Relaxed structures from a DFT study of an extra Cl atom in amorphous TaC

They can include metastable forms, forms that only their symmetry keeps from distorting, and reference structures, such as a clean host or a free molecule. Many lattices were held, and may come from another functional. Learned potentials proposed many of the starting structures, and made any amorphous part.

A cell of the glass after its guest was taken out (56 C and 56 Ta atoms), relaxed in r2SCAN:
112
Lattice="11.1527 -0.0634 0.2168 -0.0593 11.1274 -0.2813 0.2111 -0.2767 11.0504" pbc="T T T"
Ta 2.005 9.879 -0.066
Ta 9.828 6.543 0.323
Ta 2.495 3.49 0.418
C 3.246 5.836 0.371
C 10.905 8.511 0.362
Ta 7.952 4.076 0.529
Ta 5.258 2.366 0.599
Ta 10.975 0.67 0.72
Ta 8.006 1.322 0.845
Ta 4.201 8.006 0.769
Ta 5.787 10.425 1.013
C 0.551 2.723 1.144
Ta 5.141 5.206 1.248
Ta 9.011 9.445 1.271
C 2.216 8.259 1.503
C 9.916 4.639 1.582
Ta 7.087 7.393 1.614
C 0.977 10.897 1.611
C 2.831 5.309 1.651
C 3.501 2.201 1.768
C 6.336 1.239 2.174
C 9.32 0.447 2.35
Ta 0.782 4.858 2.274
C 7.056 5.202 2.319
Ta 0.196 8.096 2.29
C 9.18 7.466 2.381
C 5.056 7.15 2.46
C 7.146 9.398 2.479
Ta 1.636 1.761 2.724
Ta 9.858 2.6 2.688
Ta 2.512 9.985 2.835
Ta 6.85 3.169 3.156
Ta 3.635 3.973 3.221
Ta 8.879 5.485 3.218
Ta 2.961 7.089 3.272
Ta 4.554 1.134 3.352
Ta 10.53 10.772 3.45
Ta 5.329 9.098 3.61
Ta 7.538 0.125 3.692
C 0.825 6.538 3.697
C 1.603 3.615 3.857
Ta 5.893 6.07 4.104
Ta 8.31 8.403 4.201
C 2.618 0.696 4.29
C 11.023 1.594 4.29
C 8.857 3.461 4.287
C 4.947 2.912 4.536
C 3.18 8.885 4.468
C 3.795 5.728 4.743
C 5.639 -0.143 4.969
C 5.971 3.904 4.955
C 8.918 10.572 4.971
Ta 1.793 5.096 5.224
C 8.427 6.309 5.218
C 6.112 8.036 5.256
Ta 3.483 10.756 5.528
Ta 1.334 1.988 5.641
Ta 9.371 1.74 5.673
Ta 11.096 7.296 5.7
Ta 6.061 1.736 5.935
Ta 7.773 4.27 5.872
Ta 4.04 7.659 5.975
C 9.056 7.246 6.175
Ta 4.477 4.479 6.367
C 2.571 3.487 6.549
C 0.216 5.655 6.573
Ta 6.068 9.933 6.584
Ta 9.536 9.434 6.673
Ta 6.922 6.958 6.867
C 7.781 2.285 7.025
C 2.003 0.592 7.114
C 10.778 2.411 7.129
C 0.397 8.734 7.102
C 4.134 9.524 7.319
C 4.995 6.323 7.534
C 5.222 0.934 7.61
C 3.586 6.182 7.723
C 7.619 9.032 7.732
Ta 0.863 4.067 7.84
C 7.75 4.956 7.866
Ta 1.554 6.905 7.895
Ta 2.028 9.889 7.929
Ta 3.407 2.17 7.99
Ta 9.764 5.92 8.244
Ta 0.513 1.232 8.485
Ta 9.143 3.111 8.46
Ta 6.306 2.94 8.606
C 8.717 8.799 8.652
Ta 4.122 8.057 8.872
Ta 8.3 -0.116 9.089
C 2.702 3.664 9.331
C 0.467 5.645 9.387
C 2.038 8.222 9.429
Ta 5.116 0.004 9.497
C 1.689 2.694 9.458
Ta 4.302 4.968 9.496
C 8.804 7.505 9.472
Ta 10.733 9.165 9.499
C 1.008 10.83 9.594
Ta 7.247 5.725 9.735
Ta 6.712 8.612 9.813
C 6.763 1.268 9.96
C 8.022 2.019 9.95
C 9.257 4.714 10.028
C 5.498 6.843 10.156
C 6.076 3.973 10.514
C 4.545 9.529 10.54
C 9.344 10.535 10.561
Ta 11.068 3.557 10.818
C 8.284 7.48 10.845
C 7.883 10.196 10.832
Ta 1.689 6.712 10.869

A cell of the glass with one added Cl atom (56 C, 1 Cl and 56 Ta atoms), relaxed in r2SCAN:
113
Lattice="11.1527 -0.0634 0.2168 -0.0593 11.1274 -0.2813 0.2111 -0.2767 11.0504" pbc="T T T"
Ta 9.791 6.51 0.234
Ta 2.439 2.905 0.272
C 3.188 6.046 0.333
C 10.794 8.479 0.421
Ta 5.284 2.346 0.499
Ta 7.879 4.092 0.496
Ta 11.04 0.687 0.752
Ta 8.121 1.343 0.775
Ta 4.127 8.097 0.836
Ta 5.957 10.465 0.945
Ta 5.118 5.34 1.098
C 0.52 2.729 1.199
Ta 9.028 9.469 1.213
C 2.817 5.21 1.442
C 9.907 4.594 1.544
Ta 7.015 7.427 1.481
C 1.131 10.984 1.527
C 2.178 8.313 1.624
C 3.568 2.172 1.9
C 6.421 1.282 2.095
C 6.994 5.271 2.218
C 9.411 0.424 2.317
Ta 0.826 4.872 2.271
C 9.11 7.481 2.304
Ta 0.132 7.971 2.353
C 5.028 7.211 2.501
C 7.185 9.406 2.455
Ta 1.656 1.768 2.834
Ta 9.822 2.483 2.851
Ta 2.435 10.017 2.919
Ta 6.813 3.197 3.076
Ta 3.683 3.987 3.053
Ta 8.823 5.585 3.051
Ta 4.643 1.135 3.355
Ta 3.012 7.207 3.405
Ta 10.642 10.689 3.4
Ta 5.41 9.141 3.623
Ta 7.654 0.212 3.679
C 1.769 3.659 3.834
C 0.93 6.553 3.757
Ta 5.952 6.119 4.138
Ta 8.393 8.417 4.189
C 2.723 0.75 4.34
C 11.047 1.475 4.389
C 8.14 2.19 4.475
C 5.049 2.964 4.453
Cl 10.21 4.254 4.643
C 3.243 8.974 4.558
C 3.87 5.754 4.75
C 8.967 10.402 4.895
C 5.768 -0.123 4.975
C 6.033 3.942 5.028
C 8.206 6.243 5.088
Ta 1.877 5.144 5.218
C 6.14 8.082 5.3
Ta 3.612 10.856 5.574
Ta 1.385 2.012 5.699
Ta 11.103 7.369 5.711
Ta 7.955 4.086 5.796
Ta 6.219 1.777 5.87
Ta 9.469 1.315 5.977
C 9.07 7.024 6.053
Ta 4.125 7.735 6.072
Ta 4.507 4.53 6.357
C 2.634 3.525 6.59
Ta 6.234 9.918 6.552
C 0.363 5.783 6.65
Ta 9.725 9.636 6.735
Ta 6.973 6.881 6.848
C 2.083 0.659 7.135
C 10.835 2.566 7.139
C 0.525 8.779 7.103
C 7.877 2.073 7.218
C 4.298 9.552 7.397
C 5.227 1.119 7.577
C 7.702 4.827 7.75
C 3.539 6.25 7.701
C 5 6.288 7.655
C 7.791 9.032 7.704
Ta 0.938 4.132 7.86
Ta 2.154 9.966 7.917
Ta 1.575 7.037 7.972
Ta 3.382 2.209 8.167
Ta 9.754 5.841 8.167
Ta 0.41 1.172 8.395
Ta 6.387 2.855 8.609
Ta 9.227 3.01 8.555
C 8.866 8.715 8.58
Ta 8.382 0.071 8.973
Ta 4.173 8.035 8.959
Ta 5.036 -0.076 9.334
C 1.557 2.659 9.391
C 0.445 5.752 9.447
C 8.827 7.418 9.382
C 2.47 3.789 9.505
Ta 4.159 5.029 9.472
C 2.132 8.515 9.533
Ta 7.229 5.667 9.639
Ta 10.893 9.146 9.566
Ta 6.787 8.608 9.742
C 1.079 -0.22 9.846
C 9.22 4.665 9.995
C 7.532 1.871 10.062
C 3.731 1.1 10.303
C 5.933 3.96 10.438
C 5.595 6.804 10.395
C 4.789 9.47 10.517
C 9.384 10.547 10.458
C 7.935 10.214 10.721
Ta 11.091 3.587 10.79
C 8.323 7.442 10.751
Ta 2.682 10.228 10.824
Ta 1.622 7.056 10.871

A cell of the glass after its guest was taken out (56 C and 56 Ta atoms), relaxed in r2SCAN:
112
Lattice="11.1527 -0.0634 0.2168 -0.0593 11.1274 -0.2813 0.2111 -0.2767 11.0504" pbc="T T T"
Ta 2.44 2.904 0.273
C 3.185 6.023 0.338
Ta 9.787 6.516 0.25
C 10.788 8.486 0.416
Ta 5.281 2.336 0.52
Ta 7.872 4.091 0.495
Ta 11.037 0.69 0.748
Ta 8.125 1.344 0.793
Ta 4.131 8.088 0.825
Ta 5.936 10.479 0.938
Ta 5.123 5.325 1.115
C 0.501 2.73 1.202
Ta 9.029 9.494 1.218
C 9.895 4.593 1.535
C 2.824 5.199 1.461
Ta 7.036 7.427 1.508
C 1.114 10.973 1.529
C 2.177 8.316 1.602
C 3.566 2.174 1.903
C 6.422 1.294 2.109
C 7.03 5.283 2.244
C 9.417 0.434 2.328
Ta 0.801 4.856 2.268
C 9.11 7.497 2.327
Ta 0.129 7.982 2.34
C 5.017 7.202 2.492
C 7.183 9.415 2.459
Ta 1.654 1.775 2.824
Ta 9.784 2.515 2.884
Ta 2.437 10.009 2.911
Ta 6.811 3.233 3.09
Ta 3.653 3.996 3.092
Ta 8.902 5.574 3.083
Ta 4.649 1.147 3.361
Ta 2.988 7.18 3.387
Ta 10.654 10.712 3.405
Ta 5.409 9.122 3.614
Ta 7.664 0.22 3.681
C 0.849 6.509 3.727
C 1.665 3.636 3.861
Ta 5.93 6.064 4.109
Ta 8.387 8.396 4.233
C 2.707 0.735 4.335
C 11.025 1.524 4.379
C 8.175 2.225 4.463
C 5.05 2.967 4.488
C 3.254 8.952 4.538
C 3.843 5.734 4.732
C 8.974 10.416 4.897
C 5.765 -0.125 4.973
C 6.071 3.967 5.051
Ta 1.831 5.121 5.216
C 8.574 6.205 5.153
C 6.204 8.034 5.256
Ta 3.61 10.835 5.553
Ta 1.388 2.034 5.684
Ta 11.101 7.355 5.708
Ta 8.036 4.096 5.75
Ta 6.238 1.768 5.866
Ta 9.493 1.357 5.966
Ta 4.159 7.705 6.045
C 9.084 7.168 6.191
Ta 4.498 4.524 6.327
Ta 6.223 9.883 6.533
C 2.627 3.523 6.587
C 0.324 5.753 6.627
Ta 9.704 9.597 6.723
Ta 7.004 6.795 6.8
C 2.078 0.662 7.125
C 10.83 2.605 7.115
C 0.512 8.775 7.095
C 7.884 2.11 7.205
C 4.291 9.532 7.378
C 5.23 1.135 7.581
C 5.003 6.274 7.635
C 7.739 4.815 7.745
C 3.541 6.25 7.691
C 7.762 9.07 7.734
Ta 0.936 4.133 7.864
Ta 1.566 7.033 7.944
Ta 2.143 9.973 7.911
Ta 3.363 2.209 8.152
Ta 9.765 5.854 8.184
Ta 0.398 1.181 8.38
Ta 6.391 2.841 8.619
Ta 9.222 3.016 8.578
C 8.845 8.739 8.593
Ta 4.159 8.031 8.948
Ta 8.368 0.081 8.998
Ta 5.001 -0.085 9.322
C 1.551 2.645 9.39
C 0.436 5.771 9.436
C 8.815 7.434 9.398
C 2.453 3.786 9.508
Ta 4.171 5.016 9.472
C 2.116 8.503 9.514
Ta 7.226 5.675 9.627
Ta 10.876 9.145 9.565
Ta 6.781 8.602 9.745
C 1.063 -0.217 9.832
C 9.216 4.677 10.001
C 7.606 1.922 10.075
C 3.724 1.101 10.305
C 5.925 3.958 10.438
C 5.566 6.796 10.354
C 4.777 9.466 10.509
C 9.375 10.547 10.466
C 7.92 10.225 10.736
Ta 11.087 3.588 10.789
C 8.309 7.443 10.768
Ta 2.666 10.211 10.814
Ta 1.62 7.048 10.861

A cell of the glass with one added Cl atom (56 C, 1 Cl and 56 Ta atoms), relaxed in r2SCAN:
113
Lattice="11.1527 -0.0634 0.2168 -0.0593 11.1274 -0.2813 0.2111 -0.2767 11.0504" pbc="T T T"
Ta 1.497 6.857 -0.139
Ta 1.981 9.776 -0.058
Ta 2.574 3.35 0.309
C 3.336 5.807 0.315
Ta 7.955 3.974 0.409
Ta 9.848 6.567 0.439
C 10.971 8.511 0.361
Ta 11.09 0.697 0.697
Ta 5.229 2.373 0.678
Ta 4.199 7.941 0.747
Ta 7.99 1.159 0.767
Ta 5.592 10.462 1.054
C 0.593 2.758 1.153
Ta 5.189 5.159 1.209
Ta 9.108 9.493 1.291
C 2.816 5.242 1.54
C 2.257 8.192 1.524
C 9.932 4.637 1.579
Ta 7.085 7.443 1.592
C 0.974 10.852 1.649
C 3.508 2.153 1.829
C 6.349 1.256 2.203
C 9.272 0.524 2.302
Ta 0.816 4.851 2.253
C 7.08 5.204 2.267
Ta 0.276 8.116 2.286
C 9.194 7.489 2.425
C 7.113 9.458 2.35
C 5.078 7.122 2.45
Ta 1.646 1.734 2.747
Ta 9.872 2.621 2.689
Ta 2.598 9.984 2.826
Ta 6.865 3.163 3.179
Ta 3.664 3.949 3.174
Ta 8.862 5.455 3.186
Ta 3.02 7.062 3.287
Ta 4.582 1.123 3.417
Ta 10.412 10.884 3.419
Ta 5.345 9.109 3.599
Ta 7.492 0.136 3.691
C 0.879 6.512 3.689
C 1.647 3.589 3.842
Ta 5.932 6.08 4.088
Ta 8.179 8.454 4.126
C 2.651 0.696 4.317
C 11.015 1.638 4.298
C 8.882 3.517 4.292
C 3.313 8.846 4.446
C 4.968 2.931 4.577
Cl 0.68 9.497 4.575
C 3.85 5.684 4.731
C 5.601 -0.112 5.007
C 6.017 3.889 5
C 8.828 10.529 5.022
C 8.326 6.357 5.115
Ta 1.826 5.053 5.199
C 6.136 8.023 5.225
Ta 1.328 1.968 5.646
Ta 3.469 10.729 5.569
Ta 9.35 1.772 5.687
Ta 11.137 7.193 5.713
Ta 7.814 4.298 5.865
C 9.069 7.334 5.892
Ta 6.075 1.723 6.04
Ta 4.088 7.636 5.996
Ta 4.454 4.412 6.367
C 2.536 3.478 6.532
Ta 6.168 9.948 6.515
C 0.254 5.603 6.574
Ta 9.383 9.269 6.731
Ta 7.025 7.015 6.879
C 7.801 2.482 7.04
C 1.978 0.509 7.135
C 10.766 2.413 7.139
C 4.225 9.538 7.348
C 0.181 8.441 7.39
C 5.15 6.208 7.507
C 3.724 6.124 7.702
C 8.116 5.229 7.758
C 7.55 8.957 7.786
C 6.377 0.598 7.911
Ta 0.844 4.04 7.853
Ta 1.683 6.837 7.891
Ta 3.338 2.193 8.022
Ta 2.026 9.75 7.965
Ta 9.947 6.184 8.339
Ta 9.164 3.267 8.436
Ta 0.529 1.171 8.478
Ta 6.359 2.615 8.8
Ta 4.236 7.971 8.835
C 8.589 8.953 8.801
Ta 8.165 0.034 9.08
C 2.598 3.767 9.268
Ta 4.999 -0.151 9.385
C 0.516 5.656 9.42
C 1.664 2.683 9.451
Ta 4.362 4.944 9.457
C 8.795 7.625 9.529
C 2.246 8.047 9.479
Ta 10.631 9.278 9.57
C 1.109 10.784 9.599
Ta 7.375 5.732 9.66
C 4.459 1.773 9.871
C 8.291 2.035 9.944
Ta 6.712 8.615 9.927
C 9.35 4.804 10.044
C 5.578 6.8 10.174
C 6.739 10.797 10.338
C 6.145 3.973 10.462
C 4.444 9.439 10.543
C 9.481 10.646 10.602
Ta 11.13 3.599 10.829
C 8.344 7.573 10.906

A cell of the glass after its guest was taken out (56 C and 56 Ta atoms), relaxed in r2SCAN:
112
Lattice="11.1527 -0.0634 0.2168 -0.0593 11.1274 -0.2813 0.2111 -0.2767 11.0504" pbc="T T T"
Ta 1.974 9.775 -0.065
Ta 2.606 3.155 0.27
C 3.387 5.892 0.32
Ta 9.835 6.601 0.346
C 10.971 8.502 0.308
Ta 7.989 3.925 0.44
Ta 11.091 0.69 0.723
Ta 5.281 2.311 0.699
Ta 8.037 1.101 0.826
Ta 4.207 7.952 0.769
C 0.619 2.75 1.107
Ta 5.617 10.43 1.084
Ta 5.199 5.148 1.214
Ta 9.119 9.482 1.298
C 2.828 5.162 1.433
C 2.236 8.181 1.508
C 9.951 4.62 1.559
Ta 7.087 7.436 1.618
C 1.004 10.855 1.624
C 3.546 2.108 1.856
Ta 0.854 4.847 2.221
C 6.382 1.212 2.255
C 7.097 5.188 2.284
Ta 0.237 8.093 2.279
C 9.353 0.437 2.389
C 9.216 7.471 2.374
C 7.148 9.416 2.429
C 5.075 7.12 2.469
Ta 1.645 1.72 2.742
Ta 9.896 2.586 2.69
Ta 2.561 9.975 2.808
Ta 6.886 3.143 3.193
Ta 3.661 3.93 3.155
Ta 8.892 5.458 3.188
Ta 2.999 7.109 3.298
Ta 4.605 1.1 3.442
Ta 10.54 10.729 3.507
Ta 5.352 9.093 3.644
Ta 7.547 0.098 3.729
C 0.86 6.525 3.656
C 1.647 3.608 3.819
Ta 5.918 6.069 4.094
Ta 8.343 8.396 4.16
C 2.599 0.651 4.312
C 11.039 1.594 4.292
C 8.897 3.487 4.272
C 3.215 8.859 4.47
C 4.962 2.916 4.581
C 3.832 5.683 4.716
C 5.616 -0.134 5.042
C 6.01 3.867 5.013
C 8.918 10.581 5.039
Ta 1.796 5.109 5.172
C 8.434 6.342 5.178
C 6.136 7.996 5.239
Ta 3.441 10.706 5.544
Ta 1.358 1.973 5.636
Ta 9.382 1.755 5.681
Ta 11.192 7.387 5.672
Ta 7.812 4.3 5.851
Ta 6.093 1.722 6.041
Ta 4.037 7.63 6.008
C 9.122 7.297 6.06
Ta 4.435 4.424 6.367
C 2.521 3.517 6.523
C 0.233 5.707 6.526
Ta 6.149 9.926 6.559
Ta 9.458 9.392 6.742
Ta 6.985 6.981 6.873
C 7.835 2.456 7.026
C 10.789 2.42 7.126
C 2.045 0.598 7.158
C 0.325 8.749 7.196
C 4.22 9.569 7.355
C 5.052 6.234 7.518
C 3.616 6.148 7.688
Ta 0.829 4.079 7.797
C 7.886 5.088 7.82
C 7.561 8.935 7.779
C 6.38 0.615 7.92
Ta 1.603 6.913 7.858
Ta 2.039 9.827 7.947
Ta 3.299 2.278 8.091
Ta 9.813 6.02 8.227
Ta 0.516 1.191 8.46
Ta 9.173 3.196 8.481
Ta 6.359 2.692 8.778
Ta 4.197 7.999 8.848
C 8.611 8.898 8.772
Ta 8.149 0.048 9.089
C 0.433 5.76 9.331
Ta 5.008 -0.127 9.418
C 1.604 2.676 9.41
C 2.434 3.876 9.375
Ta 4.319 5.004 9.444
C 2.189 8.115 9.431
C 8.785 7.548 9.492
Ta 10.638 9.303 9.546
C 1.094 10.815 9.596
Ta 7.326 5.688 9.723
C 4.409 1.785 9.9
Ta 6.729 8.623 9.927
C 8.248 2.001 10.003
C 9.312 4.76 10.045
C 5.571 6.827 10.138
C 6.108 3.943 10.487
C 4.454 9.448 10.548
C 6.786 -0.301 10.643
C 9.487 10.614 10.601
Ta 11.199 3.724 10.776
Ta 1.724 6.606 10.859
C 8.318 7.527 10.881

A cell of the glass after its guest was taken out (56 C and 56 Ta atoms), relaxed in r2SCAN:
112
Lattice="11.1527 -0.0634 0.2168 -0.0593 11.1274 -0.2813 0.2111 -0.2767 11.0504" pbc="T T T"
Ta 2.395 2.884 0.245
C 3.196 6.002 0.345
Ta 9.777 6.494 0.334
Ta 7.867 4.027 0.419
C 10.847 8.464 0.491
Ta 5.143 2.28 0.635
Ta 10.988 0.615 0.679
Ta 8.04 1.266 0.781
Ta 4.125 8.062 0.819
Ta 5.91 10.443 0.95
C 0.485 2.687 1.142
Ta 5.139 5.278 1.162
Ta 9.019 9.429 1.211
C 9.9 4.58 1.52
C 2.821 5.232 1.488
C 1.065 10.938 1.506
Ta 7.029 7.379 1.561
C 2.18 8.267 1.629
C 3.512 2.177 1.946
C 6.351 1.244 2.16
Ta 0.823 4.857 2.244
C 9.332 0.388 2.273
C 7.018 5.195 2.259
C 9.119 7.42 2.343
Ta 0.135 7.999 2.373
C 7.138 9.407 2.444
C 5.013 7.184 2.5
Ta 9.835 2.556 2.67
Ta 1.59 1.723 2.778
Ta 2.404 9.978 2.89
Ta 3.619 3.979 3.119
Ta 8.835 5.41 3.14
Ta 6.813 3.163 3.174
Ta 4.611 1.122 3.438
Ta 2.987 7.13 3.375
Ta 10.523 10.733 3.422
Ta 7.541 0.129 3.683
C 0.836 6.489 3.714
Ta 5.354 9.126 3.653
C 1.642 3.628 3.836
Ta 5.921 6.103 4.126
Ta 8.379 8.438 4.103
C 2.613 0.681 4.322
C 11.002 1.582 4.278
C 8.849 3.472 4.276
C 4.959 2.919 4.547
C 3.226 8.892 4.529
C 3.837 5.707 4.764
C 8.92 10.546 4.969
C 5.663 -0.138 5.052
C 5.973 3.843 5.061
C 8.203 6.318 5.053
Ta 1.793 5.129 5.204
C 6.125 8.017 5.291
Ta 1.343 2.051 5.617
Ta 3.504 10.762 5.551
Ta 9.422 1.704 5.711
Ta 11.154 7.395 5.667
C 9.104 7.181 5.808
Ta 7.79 4.255 5.851
Ta 6.08 1.706 6.088
Ta 4.115 7.647 6.059
Ta 4.409 4.463 6.411
C 2.536 3.523 6.593
C 0.326 5.798 6.63
Ta 6.241 9.903 6.59
Ta 9.654 9.567 6.725
C 7.822 2.436 7.036
Ta 7.123 7.084 6.995
C 1.985 0.649 7.092
C 10.798 2.582 7.069
C 0.55 8.763 7.071
C 4.251 9.576 7.346
C 5.139 6.151 7.641
C 8.045 5.224 7.741
C 3.662 6.165 7.763
Ta 0.875 4.155 7.865
Ta 1.637 7.036 7.905
C 7.82 9.095 7.87
Ta 2.125 9.965 7.91
C 6.468 0.567 7.998
Ta 3.244 2.223 8.146
Ta 0.363 1.162 8.333
Ta 9.868 6.191 8.262
Ta 9.171 3.295 8.423
C 8.832 8.181 8.387
Ta 8.39 0.167 8.914
Ta 6.459 2.514 8.88
Ta 4.209 8.007 8.884
Ta 4.925 -0.104 9.286
C 1.477 2.613 9.353
C 2.371 3.781 9.512
Ta 4.211 4.925 9.517
C 0.503 5.772 9.476
C 2.145 8.475 9.517
Ta 10.877 9.001 9.543
C 0.964 10.866 9.526
Ta 7.162 5.629 9.625
C 9.124 7.743 9.745
Ta 6.739 8.508 9.755
C 8.327 2.045 9.991
C 9.25 4.796 9.976
C 3.65 1.103 10.307
C 5.484 6.735 10.352
C 9.304 10.405 10.384
C 5.952 3.863 10.483
C 4.774 9.46 10.47
C 7.868 10.174 10.658
Ta 11.103 3.634 10.757
C 8.214 7.375 10.786
Ta 2.654 10.218 10.816
Ta 1.584 7.052 10.868

A cell of the glass after its guest was taken out (56 C and 56 Ta atoms), relaxed in r2SCAN:
112
Lattice="11.1527 -0.0634 0.2168 -0.0593 11.1274 -0.2813 0.2111 -0.2767 11.0504" pbc="T T T"
Ta 1.908 9.793 -0.034
Ta 2.547 3.095 0.234
C 3.395 5.953 0.318
Ta 9.829 6.624 0.308
C 10.984 8.519 0.332
Ta 7.921 4.029 0.471
Ta 10.983 0.658 0.743
Ta 5.251 2.329 0.696
Ta 4.228 8.027 0.773
Ta 8.047 1.301 0.879
Ta 5.833 10.481 0.96
C 0.579 2.698 1.088
Ta 5.172 5.185 1.208
Ta 9.012 9.483 1.322
C 2.814 5.145 1.372
C 2.253 8.22 1.512
C 9.939 4.645 1.559
Ta 7.076 7.41 1.631
C 0.929 10.844 1.65
C 3.521 2.096 1.846
C 6.382 1.234 2.25
Ta 0.837 4.849 2.193
C 7.074 5.193 2.294
Ta 0.232 8.106 2.264
C 9.306 0.453 2.412
C 9.208 7.491 2.373
C 5.056 7.148 2.466
C 7.135 9.412 2.473
Ta 1.623 1.711 2.742
Ta 9.889 2.613 2.701
Ta 2.509 9.981 2.845
Ta 3.631 3.932 3.106
Ta 6.864 3.16 3.215
Ta 8.889 5.485 3.192
Ta 2.992 7.139 3.291
Ta 4.604 1.102 3.448
Ta 10.498 10.757 3.51
C 0.842 6.526 3.628
Ta 5.341 9.111 3.628
Ta 7.513 0.119 3.753
C 1.624 3.604 3.793
Ta 5.88 6.054 4.086
Ta 8.335 8.4 4.188
C 2.595 0.671 4.321
C 11.01 1.601 4.296
C 8.887 3.507 4.282
C 4.939 2.917 4.547
C 3.209 8.875 4.484
C 3.798 5.699 4.706
C 5.602 -0.122 5.042
C 5.959 3.886 5.024
Ta 1.776 5.106 5.13
C 8.866 10.589 5.055
C 8.488 6.352 5.191
C 6.139 7.99 5.221
Ta 1.324 1.975 5.641
Ta 3.455 10.738 5.566
Ta 9.356 1.785 5.684
Ta 11.184 7.394 5.657
Ta 7.796 4.315 5.845
Ta 4.085 7.676 6.021
Ta 6.053 1.751 6.067
C 9.124 7.307 6.088
Ta 4.392 4.455 6.351
C 2.5 3.523 6.506
C 0.265 5.736 6.524
Ta 6.223 9.922 6.524
Ta 9.522 9.42 6.713
Ta 6.971 6.951 6.858
C 7.775 2.48 7.033
C 1.991 0.599 7.143
C 10.75 2.451 7.123
C 0.439 8.757 7.122
C 4.238 9.532 7.332
C 5.045 6.243 7.536
C 3.615 6.193 7.681
Ta 0.815 4.099 7.78
C 7.941 5.123 7.794
C 7.619 8.919 7.79
Ta 1.605 6.926 7.877
C 6.402 0.557 7.952
Ta 2.056 9.9 7.976
Ta 3.294 2.272 8.065
Ta 9.829 6.042 8.226
Ta 0.482 1.222 8.472
Ta 9.133 3.21 8.458
C 8.741 8.777 8.69
Ta 6.353 2.531 8.865
Ta 4.151 8.007 8.902
Ta 8.165 -0.069 9.088
Ta 4.88 -0.179 9.257
C 1.591 2.728 9.385
C 2.477 3.877 9.353
C 0.457 5.724 9.354
C 2.087 8.171 9.449
Ta 4.307 4.999 9.457
C 8.849 7.513 9.533
Ta 10.711 9.233 9.492
C 1.028 10.865 9.607
Ta 7.305 5.698 9.69
Ta 6.739 8.575 9.828
C 4.403 1.773 9.894
C 8.16 1.96 10.004
C 9.297 4.754 10.029
C 5.542 6.824 10.151
C 6.077 3.961 10.477
C 4.627 9.507 10.518
C 9.365 10.513 10.607
Ta 11.126 3.671 10.791
C 7.892 10.213 10.81
Ta 1.747 6.619 10.868
C 8.275 7.465 10.877

A cell of the glass with one added Cl atom (56 C, 1 Cl and 56 Ta atoms), relaxed in r2SCAN:
113
Lattice="11.0923 0.0934 0.0204 0.0933 11.0498 0.0269 0.0204 0.0267 11.0192" pbc="T T T"
Ta 4.824 3.482 0.26
Ta 2.07 9.616 0.542
C 8.589 0.205 0.627
Ta 10.041 4.321 0.595
C 6.322 9.486 0.595
C 7.306 3.17 0.802
Ta 0.768 6.889 0.843
C 2.86 3.006 0.956
Ta 8.916 7.131 1.148
C 3.811 8.183 1.065
Ta 0.899 1.611 1.194
C 5.311 5.314 1.259
Ta 5.893 7.487 1.514
Ta 10.317 9.912 1.467
C 2.408 5.712 1.631
C 2.565 0.106 1.691
Ta 9.024 1.979 1.861
C 7.919 4.2 1.907
Ta 4.516 10.068 1.944
C 10.451 6.039 2.149
C 0.998 8.627 2.105
Ta 7.275 10.577 2.125
C 5.497 0.824 2.202
Ta 3.607 1.747 2.346
C 10.796 3.262 2.437
C 10.838 0.54 2.691
Ta 6.4 2.706 2.694
C 8.925 8.681 2.687
Ta 4 4.739 2.858
Ta 2.938 7.51 2.898
C 7.699 7.854 2.853
Ta 1.091 4.815 3.134
Ta 6.859 5.617 3.297
C 9.618 0.613 3.48
C 4.931 6.684 3.456
Ta 1.714 10.166 3.517
Ta 9.468 4.633 3.569
C 2.513 2.999 3.714
Ta 10.891 7.697 3.686
C 4.072 9.528 3.85
Ta 11.073 2.132 4.262
C 5.615 3.966 4.313
Ta 6.059 8.344 4.283
C 6.991 10.436 4.29
Ta 5.061 0.464 4.396
C 3.084 1.885 4.444
C 2.74 5.457 4.471
C 1.752 8.298 4.596
Ta 9.015 9.861 4.556
Ta 8.049 1.459 4.688
C 6.003 2.614 4.881
C 10.804 5.823 4.883
C 0.561 0.087 5.094
C 9.29 3.138 5.259
C 6.828 6.498 5.45
Ta 4.65 5.832 5.568
Ta 7.327 4.137 5.745
Ta 1.628 6.498 5.734
C 10.025 8.443 5.665
Ta 2.539 3.596 5.797
Ta 3.573 9.037 5.811
Ta 8.94 6.726 5.858
Ta 2.34 0.823 6.229
C 0.811 2.478 6.231
Ta 0.744 9.356 6.161
C 4.516 11.057 6.338
C 8.631 11.088 6.334
Ta 10.571 4.339 6.473
Ta 6.625 10.219 6.48
Ta 10.462 0.949 6.805
Ta 5.423 2.038 6.872
C 6.617 6.116 6.857
C 3.445 7.052 6.898
C 4.24 4.047 6.978
C 9.377 5.705 7.642
Ta 9.413 9.322 7.657
C 7.01 3.211 7.828
Ta 5.305 7.706 7.828
Ta 7.98 1.313 7.929
C 7.248 8.841 8.05
C 9.853 2.559 8.097
Ta 2.725 5.29 8.17
C 0.349 8.572 8.171
Ta 4.14 10.853 8.338
C 6.312 0.155 8.424
C 2.259 1.016 8.449
Ta 5.739 4.825 8.377
Ta 0.889 2.654 8.455
Ta 2.374 8.077 8.485
Ta 3.565 2.657 8.668
C 6.162 9.765 8.665
Ta 7.977 6.924 8.809
C 9.63 11.006 8.827
Ta 8.678 4.044 8.889
Ta 0.921 10.603 8.962
Ta 10.804 6.856 9.165
C 3.901 4.477 9.721
C 2.89 9.725 9.676
C 5.903 6.814 9.783
C 1.772 6.465 9.856
C 9.226 8.421 10.052
Ta 7.878 10.091 10.148
Ta 9.89 1.467 10.217
C 9.12 5.766 10.323
Ta 4.791 8.859 10.269
Cl 4.824 1.233 10.388
C 0.334 2.953 10.521
C 8.394 2.998 10.832
Ta 1.881 4.312 10.801
Ta 3.843 6.356 10.846
C 10.34 8.249 10.908
Ta 7.085 5.289 11.021
C 0.474 11 10.977
